Computed values

- zinc-blende gallium(III) antimonide, W interstitial (W_{i}): DD-RSH-CAM (remark: an unsure finite-size correction; a lower state may be missing; spin-orbit coupling matters here, and is left out; less sure for a partly filled d or f shell; a charge may not be stable; this method missed its lab check) transition level above valence band (+2/+1) 0.10 eV, transition level below conduction band (+2/+1) 0.92 eV
- rutile stannic oxide (No. 136), As dopant on an O site (AsO): DFT-HSE06 (remark: a lower state may be missing; the host's gap may be too narrow; not checked against measurements) transition level above valence band (+3/+1) 2.44 eV, transition level below conduction band (+3/+1) 0.42 eV, transition level above valence band (+1/0) 2.67 eV, transition level below conduction band (+1/0) 0.19 eV
- monoclinic HfO2 (P21/c), Te on O's site, on the O site with 4 Hf neighbours at a mean 2.20 Å, net spin 1 μB at charge +5 and 0 μB at charge +4, in a metastable form at charge +5: DFT-r2SCAN (remark: it has rearranged away from the named sites; one charge is never the lowest (negative U); an unsure charge correction; this method missed its lab check) transition level above valence band (+5/+4) 0.11 eV, transition level below conduction band (+5/+4) 4.48 eV
- corundum (aluminium oxide), Cr dopant on an Al site (CrAl), M_tot = 2 μ_B at q = +1, M_tot = 3 μ_B at q = 0: DFT-r2SCAN (remark: this method missed its lab check) transition level above valence band (+1/0) 1.10 eV, transition level below conduction band (+1/0) 6.06 eV